Relaxed structures from a DFT study of interstitial H near the interface of amorphous HfO2 on amorphous Al2O3

They can include metastable forms and reference structures, such as a clean host or a free molecule. Learned potentials proposed many of the starting structures, and made any amorphous part.

A periodic cell (Al52HHf40O158, charge -1), relaxed in r2SCAN:
251
Lattice="11 0 0 0 11 0 0 0 23.3476" pbc="T T T"
Al 7.766 5.729 0.034
Al 3.306 7.173 0.056
O 0.752 4.525 0.159
Hf 0.033 6.555 0.294
Hf 1.19 9.514 0.326
Hf 4.709 2.288 0.44
O 2.413 0.177 0.511
O 9.67 3.077 0.516
O 3.754 5.469 0.554
O 7.065 7.254 0.646
Hf 8.168 1.827 0.812
Hf 4.487 10.009 1.012
Hf 8.016 8.951 1.114
O 1.711 7.625 1.207
O 9.972 8.186 1.171
O 4.402 7.839 1.372
O 8.587 10.962 1.449
O 7.465 4.986 1.639
O 0.986 1.954 1.665
O 6.28 9.841 1.843
O 5.055 3.75 1.942
Hf 5.356 5.834 1.89
O 4.383 1.114 1.988
O 10.169 5.608 2.033
Hf 0.036 3.759 2.172
O 0.795 9.928 2.301
O 7.001 1.739 2.541
Hf 2.32 0.735 2.746
O 3.356 9.919 2.673
O 1.627 4.437 3.035
Hf 2.851 7.984 3.139
Hf 10.586 8.459 3.147
O 8.405 9.053 3.199
O 3.857 6.267 3.34
Hf 8.43 5.258 3.404
Hf 7.323 10.91 3.432
O 9.521 3.445 3.548
O 6.572 6.448 3.545
Hf 5.298 2.611 3.643
O 1.075 7.289 3.775
O 3.472 1.832 4.103
O 9.414 6.988 4.17
O 8.98 0.555 4.426
O 1.247 0.839 4.421
O 7.069 3.921 4.364
O 4.532 4.228 4.582
Hf 2.632 5.037 4.603
Hf 7.502 7.937 4.82
O 6.33 9.697 4.753
O 6.453 1.462 5.02
O 3.25 8.454 5.021
O 10.706 9.188 5.003
Hf 8.382 2.459 5.103
Hf 10.742 0.138 5.499
O 1.844 3.438 5.515
Hf 5.78 5.516 5.627
O 7.806 5.974 5.696
O 5.759 7.511 5.915
O 10.132 5.04 6.031
O 1.461 6.027 6.042
Hf 10.69 7.141 5.981
O 4.191 0.209 6.056
Hf 2.645 1.588 6.073
Hf 4.673 9.242 6.088
O 10.256 2.046 6.221
O 8.542 8.564 6.348
O 3.904 5.582 6.705
O 1.44 0.015 6.79
O 4.328 2.765 6.833
O 8.093 3.179 6.919
Hf 0.641 4.061 7.029
Hf 5.631 1.203 7.212
O 7.701 0.816 7.253
O 0.991 8.212 7.274
O 9.935 10.569 7.397
O 6.36 5.016 7.525
Hf 8.497 5.073 7.462
Hf 2.576 6.927 7.727
Hf 7.964 9.845 7.747
O 1.698 2.433 7.802
O 9.826 6.796 7.8
O 5.884 10.121 7.753
O 3.717 8.671 7.904
Hf 9.323 1.685 8.155
Hf 4.712 4.158 8.339
Hf 0.68 9.951 8.319
O 10.095 3.768 8.406
O 1.556 5.249 8.398
O 3.859 0.79 8.646
O 5.895 2.498 8.821
O 0.071 0.925 9.3
O 4.074 6.001 9.314
O 8.072 8.588 9.286
O 8.417 5.47 9.514
Hf 4.285 9.944 9.477
Hf 2.193 1.69 9.627
O 3.264 3.541 9.69
Hf 9.51 7.246 9.716
O 2.119 10.328 9.77
O 1.977 7.269 9.866
O 10.904 8.775 9.851
O 8.705 2.283 9.968
O 5.749 8.549 10.092
Hf 2.169 5.234 10.327
O 5.861 0.065 10.418
O 0.849 3.692 10.541
Hf 9.61 4.004 10.505
Hf 5.525 2.084 10.787
O 5.623 4.14 10.85
Hf 4.699 7.092 10.905
Hf 7.33 9.776 10.906
O 10.589 5.997 10.98
Hf 10.1 0.712 11.155
O 3.685 1.508 11.232
O 3.578 8.82 11.202
Hf 1.491 8.818 11.276
O 1.244 1.35 11.591
O 8.845 8.163 11.705
O 8.216 0.338 11.873
O 10.122 2.593 12.031
O 3.252 6 11.989
O 6.417 6.586 11.966
H 9.554 8.791 12.024
O 8.35 4.461 12.075
Al 6.635 4.798 12.064
O 10.873 9.998 12.136
Al 0.826 3.064 12.21
O 6.437 2.155 12.639
Al 2.716 1.175 12.703
Al 10.768 6.223 12.736
O 1.126 7.408 12.814
O 6.926 9.156 12.938
Al 7.621 7.453 13.018
O 0.612 4.699 13.076
O 2.095 10.443 13.214
Al 8.141 1.398 13.326
O 2.224 2.872 13.337
O 4.227 0.648 13.634
O 9.123 6.36 13.574
Al 2.763 6.638 13.613
O 9.792 0.707 13.784
O 6.634 4.648 13.855
Al 0.311 10.671 13.86
Al 8.419 4.579 13.99
O 3.545 8.22 14.002
Al 5.604 1.595 14.115
O 8.667 2.847 14.309
Al 3.562 10.032 14.25
O 4.412 5.911 14.448
O 6.997 0.555 14.517
Al 1.525 4.067 14.644
Al 6.854 9.788 14.603
O 6.796 7.343 14.727
O 0.873 1.204 14.893
Al 10.232 2.11 14.943
O 1.969 5.825 15.042
Al 4.929 7.58 15.004
Al 5.413 4.644 15.101
O 10.844 9.636 15.225
O 5.206 9.522 15.264
O 5.229 2.837 15.354
O 10.852 3.816 15.366
O 8.233 9.227 15.592
O 8.446 5.213 15.808
O 3.072 10.806 15.78
Al 8.213 7.358 15.907
Al 2.202 1.347 16.031
O 2.421 3.2 15.972
O 9.978 7.099 16.235
Al 9.352 10.443 16.332
O 9.691 1.239 16.381
Al 10.254 5.191 16.442
Al 0.066 8.465 16.517
O 4.328 7.37 16.664
Al 2.28 6.262 16.786
O 5.862 4.91 16.864
Al 4.355 10.319 16.989
Al 5.512 2.418 17.124
O 1.639 7.928 17.151
O 5.294 0.75 17.325
Al 7.641 4.669 17.323
O 7.256 2.862 17.357
O 0.736 5.523 17.353
O 7.362 7.203 17.489
Al 8.517 1.664 17.579
O 10.35 9.707 17.64
O 8.018 10.989 17.602
O 2.484 1.559 17.743
Al 2.547 3.398 17.765
Al 5.616 7.643 17.812
O 3.202 5.189 17.875
O 9.609 4.392 17.954
O 5.53 9.36 18.027
O 2.969 10.079 18.204
O 4.418 3.182 18.397
Al 4.91 4.995 18.439
Al 2.125 8.665 18.691
Al 6.88 10.271 18.694
O 1.183 3.56 18.949
Al 0.169 5.059 19.032
O 9.141 2.066 19.148
O 7.623 5.144 19.059
Al 2.692 0.519 19.247
O 5.318 6.597 19.17
Al 10.695 10.385 19.244
Al 8.014 6.994 19.269
O 9.732 6.904 19.524
O 7.663 8.885 19.506
O 0.86 0.644 19.557
Al 8.827 3.86 19.592
O 0.687 8.996 19.685
O 1.123 6.266 19.979
O 3.064 7.93 19.956
O 6.706 0.45 20.088
Al 1.007 2.319 20.198
O 2.76 2.009 20.282
O 5.359 4.453 20.269
Al 3.984 3.23 20.392
O 9.451 10.785 20.403
Al 8.269 1.294 20.537
Al 0.011 7.569 20.481
O 10.273 4.25 20.556
O 3.773 10.659 20.55
Al 2.694 6.327 20.806
O 7.842 3.062 20.862
Al 5.726 6.107 20.99
O 7.263 6.998 20.989
O 2.99 4.549 21.139
Al 7.252 8.732 21.211
Al 3.982 8.901 21.155
Al 5.287 0.318 21.258
O 5.074 2.257 21.423
O 5.667 9.388 21.519
Al 6.392 3.507 21.651
O 4.329 6.98 21.732
O 0.489 2.433 21.909
O 0.07 8.106 22.195
Al 9.524 10.628 22.156
O 8.465 1.019 22.306
Al 10.377 3.889 22.365
O 6.404 5.114 22.415
O 1.942 6.371 22.452
O 8.37 9.309 22.455
O 9.429 5.552 22.748
O 3.123 8.972 22.797
Al 2.511 4.583 22.922
O 0.072 10.966 22.877
O 5.178 0.387 23.038
O 2.84 2.816 23.237
Al 1.356 1.575 23.278
O 6.633 2.739 23.293

A periodic cell (Al52HHf40O158, net moment 1 μB), relaxed in r2SCAN:
251
Lattice="11 0 0 0 11 0 0 0 23.3476" pbc="T T T"
Al 3.298 7.171 0.003
O 0.745 4.529 0.139
Hf 0.042 6.568 0.226
Hf 1.182 9.516 0.346
Hf 4.684 2.305 0.431
O 2.403 0.183 0.53
O 9.661 3.092 0.504
O 3.743 5.462 0.518
O 7.13 7.267 0.62
Hf 8.161 1.854 0.801
Hf 4.518 9.996 0.963
O 10.069 8.255 1.143
Hf 8.072 8.952 1.086
O 1.738 7.611 1.154
O 4.42 7.833 1.312
O 8.596 10.994 1.469
O 7.472 4.975 1.586
O 0.979 1.951 1.674
Hf 5.346 5.822 1.841
O 6.317 9.833 1.79
O 5.054 3.764 1.948
O 4.397 1.16 2.001
O 10.183 5.666 2.01
Hf 0.068 3.787 2.142
O 0.886 9.858 2.361
O 7.052 1.769 2.61
O 3.436 9.943 2.639
Hf 2.34 0.731 2.748
O 1.639 4.411 3.045
Hf 2.896 8.003 3.053
Hf 10.669 8.309 3.149
O 8.448 9.033 3.164
Hf 8.426 5.268 3.33
O 3.903 6.284 3.307
Hf 7.388 10.9 3.364
O 9.545 3.493 3.537
O 6.595 6.463 3.49
Hf 5.28 2.637 3.654
O 1.194 7.162 3.695
O 3.469 1.838 4.128
O 9.422 6.958 4.192
O 7.083 3.971 4.342
O 1.253 0.86 4.443
O 8.965 0.564 4.483
O 4.505 4.238 4.592
Hf 2.592 5.174 4.601
Hf 7.46 7.935 4.729
O 6.347 9.746 4.702
O 3.208 8.529 4.939
O 10.775 9.144 4.977
O 6.454 1.558 5.145
Hf 8.388 2.515 5.057
Hf 10.762 0.097 5.481
O 1.897 3.524 5.57
Hf 5.721 5.553 5.625
O 7.752 6.048 5.753
O 5.753 7.582 5.854
Hf 4.634 9.281 6.003
O 4.171 0.262 6.051
Hf 2.621 1.626 6.089
O 1.32 6.057 6.059
Hf 10.511 7.193 6.12
O 10.275 2.077 6.195
O 10.049 5.104 6.161
O 8.569 8.613 6.224
O 3.811 5.862 6.449
O 1.403 0.016 6.829
O 8.094 3.182 6.914
O 4.345 2.826 6.962
Hf 0.637 4.138 7.022
Hf 5.652 1.24 7.163
O 0.914 8.199 7.332
O 9.893 10.614 7.405
O 7.729 0.816 7.518
O 6.283 5.033 7.521
Hf 8.418 5.118 7.506
Hf 7.922 9.824 7.603
Hf 2.567 6.938 7.663
O 5.879 10.119 7.654
O 1.595 2.431 7.823
O 3.701 8.695 7.832
O 9.567 6.954 7.899
Hf 9.423 1.792 8.092
O 10.059 3.802 8.428
O 1.497 5.332 8.424
Hf 0.631 9.93 8.363
O 3.855 0.81 8.605
Hf 4.874 4.031 8.575
O 6.004 2.371 8.89
O 4.085 5.893 9.225
O 10.964 0.804 9.377
O 8.412 9.228 9.394
Hf 4.289 9.972 9.382
Hf 2.195 1.666 9.597
O 8.402 5.479 9.574
O 3.227 3.498 9.701
O 2.122 10.355 9.71
Hf 9.424 7.325 9.922
O 0.005 8.656 9.93
O 8.868 2.182 10.032
O 2.276 7.309 9.956
O 5.797 8.478 9.972
Hf 2.19 5.188 10.31
O 5.9 10.984 10.336
O 0.844 3.643 10.476
Hf 9.614 4.032 10.527
O 5.661 4.003 10.763
Hf 4.473 7.174 10.769
Hf 5.609 1.924 10.852
O 10.653 5.987 10.956
Hf 7.22 9.614 11.048
O 3.739 1.437 11.21
O 3.653 9.017 11.201
Hf 10.184 0.845 11.321
Hf 1.549 8.923 11.338
O 1.31 1.357 11.568
O 8.318 7.843 11.556
O 8.24 0.254 11.769
O 8.266 4.495 12.048
Al 6.525 4.819 12.026
O 3.309 5.934 11.966
O 6.033 6.532 12.003
O 10.97 10.097 12.097
O 10.247 2.736 12.154
Al 0.996 3.066 12.177
Al 2.786 1.103 12.699
O 6.456 2.044 12.688
Al 0.106 6.132 12.658
O 1.259 7.442 12.774
O 1.079 4.714 12.906
Al 7.21 7.463 12.998
O 6.648 9.187 12.981
O 2.115 10.403 13.215
Al 8.083 1.265 13.341
O 2.305 2.732 13.388
O 4.274 0.555 13.626
Al 2.825 6.554 13.599
O 9.811 0.708 13.651
O 9.763 5.82 13.74
O 6.59 4.607 13.82
H 9.111 6.623 13.752
Al 8.397 4.446 13.94
Al 0.317 10.635 13.874
O 3.53 8.179 14.012
Al 5.599 1.528 14.179
O 8.601 2.74 14.286
Al 3.554 9.99 14.287
O 4.364 5.851 14.51
O 6.984 0.461 14.555
Al 1.602 4.036 14.633
Al 6.732 9.707 14.7
O 6.586 7.41 14.808
O 0.826 1.15 14.902
Al 10.223 2.091 14.876
O 1.947 5.819 15.038
Al 5.407 4.6 15.111
Al 4.795 7.534 15.101
O 10.869 3.788 15.22
O 10.766 9.605 15.199
O 5.219 2.796 15.368
O 5.096 9.515 15.379
O 8.15 9.216 15.635
O 8.367 5.181 15.737
O 3.025 10.815 15.777
Al 8.111 7.374 15.895
Al 2.155 1.335 16.037
O 2.416 3.177 15.981
O 9.875 7.096 16.224
O 9.62 1.217 16.303
Al 10.212 5.188 16.319
Al 9.282 10.426 16.348
Al 10.992 8.44 16.506
O 4.2 7.341 16.748
Al 2.248 6.257 16.787
O 5.829 4.89 16.866
Al 4.302 10.321 17.011
Al 5.487 2.402 17.149
O 1.566 7.916 17.141
O 5.271 0.734 17.339
Al 7.629 4.658 17.303
O 0.679 5.501 17.282
O 7.224 2.852 17.354
O 7.286 7.192 17.488
Al 8.5 1.669 17.552
O 10.309 9.705 17.626
O 7.988 10.996 17.614
O 2.452 1.549 17.747
Al 2.517 3.384 17.774
Al 5.547 7.64 17.845
O 9.55 4.372 17.863
O 3.154 5.166 17.888
O 5.476 9.354 18.066
O 2.916 10.077 18.201
O 4.39 3.168 18.407
Al 4.875 4.981 18.436
Al 2.081 8.655 18.669
Al 6.843 10.271 18.697
O 1.129 3.552 18.916
Al 0.123 5.064 18.968
O 7.605 5.139 19.044
O 9.122 2.065 19.125
O 5.274 6.575 19.184
Al 10.666 10.386 19.227
Al 2.654 0.516 19.252
Al 7.986 6.985 19.251
O 9.711 6.876 19.47
O 7.64 8.881 19.5
O 0.827 0.644 19.556
Al 8.8 3.851 19.562
O 0.649 8.994 19.664
O 1.104 6.263 19.916
O 3.037 7.937 19.935
O 6.688 0.449 20.092
Al 0.966 2.328 20.182
O 2.723 2.014 20.276
O 5.351 4.438 20.267
Al 3.964 3.22 20.379
Al 10.982 7.553 20.433
O 9.428 10.794 20.388
Al 8.253 1.295 20.525
O 10.25 4.244 20.516
O 3.762 10.666 20.535
Al 2.671 6.322 20.753
O 7.827 3.061 20.853
Al 5.705 6.1 20.98
O 7.246 6.993 20.983
O 2.972 4.548 21.105
Al 3.961 8.908 21.132
Al 7.235 8.733 21.208
Al 5.269 0.328 21.251
O 5.052 2.256 21.417
O 5.648 9.391 21.535
Al 6.372 3.506 21.636
O 4.309 6.985 21.71
O 0.462 2.433 21.901
O 0.038 8.084 22.144
Al 9.528 10.643 22.133
O 8.466 1.03 22.305
Al 10.359 3.889 22.335
O 6.378 5.116 22.414
O 1.926 6.365 22.404
O 8.375 9.323 22.434
O 9.431 5.548 22.711
O 3.103 8.984 22.773
Al 2.496 4.581 22.883
O 0.066 10.965 22.885
O 5.165 0.411 23.031
O 2.815 2.818 23.221
Al 1.336 1.573 23.276
O 6.613 2.742 23.293
Al 7.77 5.735 23.331

A periodic cell (Al52HHf40O158, charge +1), relaxed in r2SCAN:
251
Lattice="11 0 0 0 11 0 0 0 23.3476" pbc="T T T"
Al 3.323 7.155 0.04
O 0.77 4.509 0.155
Hf 0.069 6.548 0.247
Hf 1.205 9.492 0.338
O 2.438 0.161 0.536
Hf 4.71 2.291 0.45
O 9.687 3.084 0.523
O 3.772 5.445 0.546
O 7.121 7.254 0.64
Hf 8.186 1.844 0.822
Hf 4.53 9.987 0.979
O 10.062 8.218 1.147
Hf 8.083 8.937 1.09
O 1.743 7.6 1.208
O 4.434 7.815 1.347
O 8.596 10.976 1.47
O 7.508 4.976 1.599
O 0.993 1.929 1.673
Hf 5.399 5.807 1.833
O 6.326 9.809 1.806
O 4.439 1.122 2.01
O 5.09 3.742 1.963
O 10.226 5.65 2.032
Hf 0.082 3.756 2.138
O 0.886 9.861 2.351
O 7.095 1.766 2.648
Hf 2.347 0.694 2.731
O 3.45 9.913 2.671
O 1.683 4.399 3.001
Hf 2.938 7.978 3.097
Hf 10.709 8.289 3.122
O 8.467 9.028 3.165
Hf 8.466 5.266 3.35
O 3.964 6.271 3.358
Hf 7.377 10.872 3.363
O 9.55 3.467 3.517
O 6.617 6.461 3.486
Hf 5.293 2.598 3.667
O 1.221 7.138 3.743
O 3.472 1.791 4.105
O 9.464 6.969 4.174
O 7.081 3.958 4.332
O 1.25 0.817 4.412
O 8.963 0.512 4.477
O 4.503 4.207 4.58
Hf 2.607 5.12 4.552
Hf 7.509 7.945 4.73
O 6.359 9.725 4.723
Hf 8.391 2.469 5.005
O 3.25 8.448 5.005
O 10.805 9.106 4.971
O 6.454 1.535 5.165
Hf 10.763 0.062 5.452
O 1.893 3.485 5.516
Hf 5.779 5.547 5.497
O 7.82 6.013 5.644
O 5.789 7.54 5.866
Hf 2.609 1.567 6.026
Hf 4.672 9.253 6.048
O 4.173 0.213 6.091
O 10.308 2.03 6.125
O 10.153 5.084 6.085
O 1.443 6.041 6.08
Hf 10.642 7.166 6.056
O 8.57 8.615 6.241
O 3.915 5.631 6.655
O 4.278 2.719 6.789
O 1.416 10.967 6.799
O 8.195 3.159 6.862
Hf 0.724 4.127 7.01
Hf 5.625 1.234 7.237
O 0.989 8.188 7.331
O 6.359 4.944 7.361
Hf 8.474 5.107 7.378
O 9.903 10.627 7.406
O 7.708 0.842 7.569
Hf 7.926 9.845 7.6
Hf 2.609 6.963 7.717
O 5.896 10.111 7.697
O 1.624 2.392 7.792
O 9.674 6.924 7.818
O 3.766 8.672 7.886
Hf 9.46 1.765 8.016
Hf 4.67 4.167 8.153
Hf 0.665 9.929 8.35
O 10.139 3.802 8.385
O 1.658 5.25 8.425
O 3.949 0.826 8.681
O 5.91 2.64 8.859
O 0.037 0.806 9.356
O 8.383 5.517 9.414
O 4.268 5.838 9.371
O 8.401 9.233 9.385
Hf 4.318 9.977 9.479
Hf 2.17 1.632 9.613
O 3.341 3.395 9.581
O 2.137 10.352 9.706
Hf 9.438 7.35 9.833
O 8.931 2.149 9.93
O 2.323 7.233 9.894
O 0.038 8.628 9.908
O 5.796 8.493 10.061
Hf 2.404 5.115 10.309
Hf 9.664 4.025 10.377
O 5.873 0.031 10.452
O 0.93 3.727 10.524
H 7.687 5.05 10.711
Hf 5.358 2.089 10.756
Hf 4.534 7.173 10.889
O 10.449 5.971 10.984
Hf 7.242 9.655 11.081
O 3.583 1.335 11.213
Hf 10.179 0.882 11.275
O 3.607 8.981 11.251
Hf 1.503 8.89 11.373
O 5.01 3.911 11.456
O 7.808 4.416 11.483
O 8.37 7.833 11.495
O 1.196 1.443 11.65
O 8.285 0.264 11.767
O 10.111 2.844 12.032
O 3.186 6.019 12.03
O 6.084 6.483 12.097
O 10.965 10.112 12.072
Al 0.864 3.186 12.229
Al 6.235 4.709 12.293
O 6.459 2.046 12.609
Al 2.696 1.185 12.749
Al 10.736 6.207 12.722
O 1.053 7.445 12.814
Al 7.463 7.306 12.964
O 6.842 9.088 13.006
O 0.696 4.776 13.095
O 2.095 10.435 13.237
Al 8.085 1.359 13.267
O 2.228 2.892 13.372
O 9.039 6.106 13.461
O 9.851 0.818 13.61
Al 2.704 6.624 13.636
O 4.218 0.646 13.652
Al 0.311 10.684 13.849
O 6.662 4.574 13.985
O 3.522 8.188 14.017
Al 5.611 1.571 14.115
O 8.643 2.842 14.237
Al 8.405 4.572 14.255
Al 3.569 10.017 14.272
O 7.015 0.508 14.506
O 4.407 5.84 14.48
Al 1.525 4.097 14.681
Al 6.82 9.751 14.656
O 6.793 7.28 14.753
O 0.852 1.201 14.91
Al 10.222 2.131 14.904
Al 4.901 7.52 15.017
O 1.959 5.846 15.088
Al 5.375 4.59 15.201
O 10.774 9.66 15.191
O 10.8 3.855 15.341
O 5.176 9.487 15.29
O 5.227 2.777 15.406
O 8.187 9.217 15.652
O 3.076 10.815 15.792
O 8.437 5.225 15.92
Al 2.19 1.347 16.048
O 2.386 3.204 15.998
Al 8.178 7.382 15.966
O 9.964 7.111 16.187
O 9.609 1.238 16.299
Al 9.309 10.438 16.37
Al 10.266 5.22 16.495
Al 0.062 8.483 16.485
O 4.287 7.32 16.681
Al 2.312 6.284 16.82
O 5.853 4.899 16.925
Al 4.336 10.308 17.019
O 1.627 7.947 17.142
Al 5.52 2.369 17.183
O 5.346 0.693 17.409
O 7.255 2.864 17.39
Al 7.619 4.676 17.414
O 0.748 5.541 17.379
O 7.335 7.181 17.528
Al 8.526 1.672 17.591
O 10.36 9.716 17.626
O 8.03 10.995 17.643
O 2.517 1.552 17.752
Al 2.554 3.388 17.789
Al 5.581 7.612 17.837
O 3.2 5.171 17.909
O 9.625 4.404 17.996
O 5.503 9.324 18.03
O 2.957 10.078 18.214
O 4.422 3.158 18.427
Al 4.897 4.971 18.491
Al 2.112 8.666 18.694
Al 6.825 10.296 18.688
O 1.188 3.541 18.955
Al 0.192 5.04 19.05
O 7.636 5.149 19.13
O 9.154 2.071 19.158
O 5.305 6.578 19.201
Al 10.694 10.387 19.241
Al 2.694 0.513 19.263
Al 8.001 7.016 19.309
O 0.861 0.645 19.547
O 9.716 6.943 19.536
O 7.616 8.9 19.514
Al 8.848 3.861 19.63
O 0.685 9.004 19.685
O 1.119 6.269 19.985
O 3.064 7.927 19.952
O 6.705 0.452 20.112
Al 1.005 2.308 20.209
O 2.758 1.993 20.306
O 5.365 4.437 20.293
Al 3.983 3.212 20.415
O 9.459 10.79 20.405
Al 8.278 1.288 20.549
Al 0.011 7.579 20.474
O 10.303 4.245 20.572
O 3.788 10.652 20.552
Al 2.697 6.321 20.797
O 7.861 3.058 20.892
Al 5.73 6.102 21.007
O 7.259 7.012 21.028
O 2.989 4.54 21.133
Al 7.246 8.755 21.226
Al 3.983 8.898 21.156
Al 5.29 0.321 21.274
O 5.079 2.254 21.446
O 5.66 9.39 21.577
Al 6.4 3.499 21.666
O 4.327 6.974 21.734
O 0.489 2.412 21.919
O 0.104 8.108 22.186
Al 9.558 10.639 22.152
O 8.495 1.024 22.325
Al 10.396 3.871 22.365
O 6.401 5.111 22.437
O 8.404 9.317 22.445
O 1.953 6.354 22.45
O 9.46 5.549 22.733
O 3.123 8.962 22.798
Al 2.523 4.563 22.914
O 0.099 10.962 22.898
O 5.192 0.401 23.051
O 2.84 2.8 23.241
Al 1.361 1.547 23.281
O 6.641 2.733 23.319
Al 7.798 5.738 23.342
